| Crystal | Symmetry | System | Theory | Result |
|---|---|---|---|---|
| Hf2IrAl3 | P63/mmc | - | vdW-DF | density of states within about 0.4 eV of the Fermi level 0.815 states/eV per atom |
| LaHfGe3 | P63/mmc | (11-20) surface, 12.8 Å film | PBEsol | density of states within about 0.2 eV of the Fermi level 0.325 states/eV per atom |